DFT results

low-density amorphous structure of InGaZnO4 at 5.24 grams per cubic centimetre, O atom (of a hydroxyl; neighbours Ga at 1.84 Å (which has 4 O), Zn at 2.00 Å (4 O); H at 0.982 Å; 0.98 Å from the defect) at interstitial H (charge +1; as a hydroxyl; nearest metals Ga at 2.3 Å, Zn at 2.6 Å, Zn at 2.8 Å, Ga at 3.3 Å and In at 3.5 Å), broadening width 1 eV, energies corrected to reproduce the experimental peak in ZnO | LAK with a full core hole on r²SCAN geometries (remark: such values missed their lab check; a learned potential made the glass) | oxygen K-edge XAS onset (0.25 Mb cross-section threshold) 533.97 eV | absorption-weighted mean photon energy ⟨E⟩ at the O K edge from 528 to 548 eV 539.28 eV | O K-edge XAS peak position (only peak) 537.9 eV